HgTeO3 (space group Pnma); r2SCAN with independent particles and HSE06's gap, at 589 nm; birefringence at 589 nm (if below the direct band gap): 0.051; real part of the refractive index at 589 nm (provided the direct gap exceeds the photon energy): 2.23